Simulation summary

O-doped SiGe (F-43m, 7.3×10²⁰ cm⁻³, 3.12% of Ge sites substituted), ordered alloy, periodic array of neutral dopants, at the undoped r2SCAN lattice, site symmetry mm2, no spin-orbit coupling by TASK on r2SCAN geometries (remark: not checked against measurements) => calculated band gap E_g of the undoped host 1.106 eV
one S atom on free-standing monolayer 1H-WS2 with two S vacancies, one in each face and as close as they can be by r2SCAN+rVV10 (remark: barely checked against measurements) => atomic binding energy at the strongest binding site (free-atom reference, exothermic positive) 5.93 eV, relative stability vs an adatom on the pristine sheet at the deepest site (negative = more stable) -4.08 eV
o-hafnium(IV) oxide (space group Pca21, no. 29), pair made of a carbon dopant on an oxygen site and a silicon dopant on a hafnium site, charge -1, spin 1/2, on the O site with 4 Hf at a mean 2.18 Å, about C1 symmetry, nucleus: C with 1 Si at 1.86 Å and 3 Hf at 2.32 to 2.42 Å, part of the defect and with the most spin by HSE06 (remark: this charge is never the stable one; the electron may be partly the host's own) => isotropic HFCC for ¹³C 57.1 MHz, ¹³C anisotropic hyperfine parameter b (A∥ = a + 2b) 61.3 MHz, atomic spin population (Voronoi partitioning) 0.710 electrons, N_s↑ − N_s↓ in the atom's PAW sphere 0.020 electrons, p-projected spin magnetization within the atom's PAW sphere 0.351 electrons
gas-phase reaction Mo(CO)5(PH3) → Mo(CO)4(PH3) + CO by PBE0-D3(BJ) (remark: this method missed its lab check) => molar reaction entropy Δ_rS_m at 298 K and 1 bar 155 J/(mol K)
Pr-substituted polar orthorhombic Hf0.5Zr0.5O2 with Pr on 12.5% of cation sites and 3.12% of the O sites vacant to compensate it, stress-free, one quasi-random Hf14Zr14Pr4O62 cell by r2SCAN+rVV10 => cell volume normalised by the number of cation sites 34.81 Å^3, mean polar off-site displacement of the anion sublattice from fluorite 0.244 Å
a free-standing (-111) film of 6 cation layers cut from monoclinic (P21/c) Hf0.5Zr0.5O2, Hf and Zr in alternate planes, with 2 H2O taken up on each face, doped with 2 N for O and 1 O vacancy per 44 Å² cell, dopants in the outermost cation layer at the face with the higher vacuum level before doping by PBEsol on r2SCAN+rVV10 geometries (remark: not checked against measurements) => E_sol (NH3 in, H2O out) 1.117 eV per N
clean Cu2O(111), surface Cu atom (bonded to O, and to Cl of the adsorbate; 0.7 Å below the adsorbate-free surface's top heavy atom; Cu-O 1.88 Å, Cu-adsorbate Cl 2.23 Å) beside reacted Si(nPr)Cl3 (split into C3H7Cl2Si (on Cu and O) and Cl (on Cu)), coverage 0.81 per nm² by HSE06 ΔSCF on r2SCAN+rVV10 geometries (remark: its lab check passed, but had no case like this; another termination may be more stable; the surface is metastable, as it has a lower form; includes a rearrangement of the slab; its calibration, in a metal, may not carry over; other products may be lower; less sure for a transition metal in a compound) => Cu 2p3/2 BE (vs. E_vac of the adsorbate-free surface, one-point calibration to experiment) 937.92 eV
W(110)/amorphous Al2O3/W(110) with an excess of 6.2 O atoms nm⁻², O atom (bonded to 3 Al at 1.73 to 1.82 Å; 2.8 Å from the defect's centre; 3.3 Å into the amorphous Al2O3 from the electrode's outer plane) at N on O's site (1.2 Å outside the electrode's outer plane) in a stack by r2SCAN ΔSCF (remark: atoms' shifts narrowly missed their lab check; one small model of the interface; the stack has a lower, rebuilt form; the oxide's binding energies are probably too high) => O 1s CEBE (zero at E_F, scale calibrated to one measured line) 531.84 eV
copper (space group Fm-3m, no. 225), ordered alloy with arsenic at a site fraction x = 1/16 on the copper sublattice, neutral Cu15As cell of symmetry Im-3m by PBEsol => average lattice parameter a referred to the host unit cell 3.592 Å
α-cristobalite SiO2(101) with 4.9 single Si-OH groups per nm², etch step (*CH2)2(*O)SiF + H(g) → (*CH2)(*O)SiHF + *CH2• (H• breaking the Si-C back bond, from the Si side; CH2 in place of two of the site's O neighbours), 1.63 nm² cell by ωB97M-V//r2SCAN+rVV10 (remark: r2SCAN+rVV10 missed its lab check on barriers; semilocal DFT tends to lower or remove radicals' barriers) => E_a from the adsorbed state 0.82 eV
Ba-substituted polar orthorhombic HfO2 with Ba on 6.25% of cation sites and 3.12% of the O sites vacant to compensate it, (111) film at +2% biaxial strain, one quasi-random Hf30Ba2O62 cell, lowest unconstrained path found for polarization reversal in 32 formula units by r2SCAN+rVV10 => average volume per cation in the transition-state structure 34.37 Å^3, calculated E_g (at the transition state) 4.41 eV
elemental ruthenium (space group P63/mmc, no. 194), random distribution of Pd on the Ru sublattice, 3.1 per 100 lattice sites, atoms at rest, averaged over directions by LDA + Kubo-Greenwood on PBEsol geometries => ρ_0 5.8 μΩ cm, concentration-normalised residual resistivity of the defects 1.9 μΩ cm per % of sites
hydroxylated anatase TiO2(001) at a terminal OH coverage of 4.7 nm⁻², surface O atom (bonded to H and 2 Ti; 0.8 Å below the adsorbate-free surface's top heavy atom) beside intact adsorbed BuPO3H2, coverage 0.78 per nm² by r2SCAN ΔSCF on r2SCAN+rVV10 geometries (remark: its lab check passed, but had no case like this; the real surface's full reconstruction is left out) => O 1s BE (vs. E_vac of the adsorbate-free surface, one-point calibration to experiment) 536.86 eV, XPS chemical shift of O 1s from the substrate component 1.21 eV, initial-state contribution to the O 1s core-level shift relative to the substrate peak -0.01 eV, core-hole screening contribution to the O 1s BE shift relative to the substrate signal 1.22 eV
wurtzite GaN (space group P63mc), Ca on Ga's site next to Cd on Ga's site, charge -1, spin 1/2, about Cs symmetry, nucleus: Ga with 4 N at 1.90 to 1.96 Å, 3.55 Å from the atom with the most spin, mean of 2 alike by r2SCAN on HSE06 geometries => ⁶⁹Ga quadrupole coupling constant -11.7 MHz, atomic spin population (Voronoi partitioning) -0.002 electrons
bare wurtzite ZnO(10-10), C atom (in C9H21O3Ti; bonded to 3 H and C; C-C 1.52 Å; one of 2 alike) of the adsorbed product of the step Ti(OiPr)4 → Ti(OiPr)3* + OiPr*, coverage 0.75 per nm² by r2SCAN on r2SCAN+rVV10 geometries (remark: the product may have lower forms) => ground-state partial charge on C from Bader analysis 0.28 e, C Bader charge (core-hole state, incl. hole charge) -1.08 e, Bader electrons gained by the adsorbate upon core-hole creation (overestimates the charge transfer) 0.19, difference between the highest and lowest initial-state C 1s shifts of like atoms 0.34 eV
amorphous In2O3, O atom (bonded to 4 In; 3.82 Å from the defect) at interstitial H (charge -1; as a hydroxyl; nearest metals In at 2.6 Å, In at 2.7 Å, In at 2.7 Å, In at 2.9 Å and In at 2.9 Å) by LAK on r2SCAN geometries (remark: such values missed their lab check; a learned potential made the glass; metals trap two of the electrons, and in HSE06 such forms are almost never as stable as charge +1; includes a lasting rearrangement of the glass) => ¹⁷O quadrupole coupling constant (C_Q) -1.19 MHz